Computed values

| Formula | Space group | Theory | Volume [Å3/atom] |
|---|---|---|---|
| Al9Pd2Sr | P6/mmm, hexagonal | r2SCAN | 19.1 |
| CrAuI4 | C2/c, monoclinic | r²SCAN+U+rVV10 | 39.6 |
| DyPm2Li3S6 | C2/m, monoclinic | r2SCAN | 21.4 |
| ScBa2Cl7 | P21, monoclinic | r²SCAN+rVV10 | 27.5 |
| Ca2In5Bi5 | C2/m | r²SCAN+rVV10 | 30.2 |
| Na3In3USe8 | R-3m | r²SCAN+rVV10 | 25.5 |
| Rh2SiAs | Pmc21, orthorhombic | r2SCAN | 14.7 |
| ordered NiGe0.75Si0.25 | Pm, monoclinic | r2SCAN | 12.9 |